DFT results

monoclinic Ra4Au3 (C2/m, no. 12)
functional: DFT-r2SCAN
real part of the relative permittivity at 633 nm: -7.6
imaginary dielectric function ε2(633 nm): 9.7

tetragonal Sc4CSe3 (I4/mmm, no. 139)
functional: DFT-r2SCAN
real part of the relative permittivity at 633 nm: 6.1
imaginary dielectric function ε2(633 nm): 3.3

orthorhombic ScZn2Al (Amm2, no. 38)
functional: DFT-r2SCAN
real part of the relative permittivity at 633 nm: -5.1
imaginary dielectric function ε2(633 nm): 20

hexagonal Ta2Mn3Ge (P63/mmc, no. 194)
functional: DFT-r2SCAN
real part of the relative permittivity at 633 nm: 1.9
imaginary dielectric function ε2(633 nm): 25

Mg4Rh2GaSi (P-6m2)
functional: DFT-r2SCAN
real part of the relative permittivity at 633 nm: -0.54
imaginary dielectric function ε2(633 nm): 17

orthorhombic BaNiZrS3 (Cmcm, no. 63)
functional: DFT-r2SCAN
real part of the relative permittivity at 633 nm: 7.3
imaginary dielectric function ε2(633 nm): 11

hexagonal DyZnTl (P63/mmc, no. 194)
functional: DFT-r2SCAN
real part of the relative permittivity at 633 nm: -3.0
imaginary dielectric function ε2(633 nm): 17

tetragonal Y2Pd5Sn2 (P4/mmm, no. 123)
functional: DFT-r2SCAN
real part of the relative permittivity at 633 nm: -9.3
imaginary dielectric function ε2(633 nm): 17

Sr3Pd2As3 (Cmcm)
functional: r2SCAN+rVV10
real part of the relative permittivity at 633 nm: 11
imaginary dielectric function ε2(633 nm): 10

cubic CaAgAuSn (F-43m, no. 216)
functional: DFT-r2SCAN
real part of the relative permittivity at 633 nm: -24
imaginary dielectric function ε2(633 nm): 18

tetragonal PdZnAl (I4mm, no. 107)
functional: DFT-r2SCAN
real part of the relative permittivity at 633 nm: -6.3
imaginary dielectric function ε2(633 nm): 16

Pd5AgAu4 (P4/mmm)
functional: DFT-r2SCAN
real part of the relative permittivity at 633 nm: -7.0
imaginary dielectric function ε2(633 nm): 16